According to DD-PBE0 on HSE06 geometries, a substitutional magnesium impurity at the silicon site adjacent to a carbon self-interstitial in 4H-SiC (4H polytype, charge -1, spin 1/2, on the quasi-cubic site of Si, about Cs symmetry, nucleus: C with 4 Si at 1.88 to 1.91 Å, 2.7 Å from the atom with the most spin, mean of 2 alike) has an isotropic HFCC for ¹³C of 52.5 MHz, a dipolar part of the ¹³C hyperfine interaction, (A∥ − A_iso)/2 of 4.53 MHz and a Voronoi atomic spin population ρ of 0.049 electrons.
At the PBEsol on HSE06 geometries level, Ge on C's site next to N on C's site in C (space group Fd-3m) (charge 0, spin 1/2, about Cs symmetry, nucleus: C with 4 C at 1.53 to 1.54 Å, 3.72 Å from the atom with the most spin, mean of 2 alike) shows an isotropic HFCC for ¹³C of 15.3 MHz, a dipolar part of the ¹³C hyperfine interaction, (A∥ − A_iso)/2 of 1.19 MHz and a Voronoi atomic spin population ρ of 0.011 electrons.